DFT results

- [TiO(C3H2O4)(OH)2]²⁻ anion in water, distorted square pyramidal, singlet, ligand bound by 2 carboxyl O; ligand, in any protonation state: malonate: ωB97M-V/SMD//B3LYP-D4 with no outer waters lowest Wiberg bond order from Ti to the ligand's carboxyl O 0.38, highest Wiberg bond order from Ti to the ligand's carboxyl O 0.41, Wiberg bond order from Ti to oxo 1.76, lowest Wiberg bond order from Ti to hydroxide 0.68, highest Wiberg bond order from Ti to hydroxide 0.75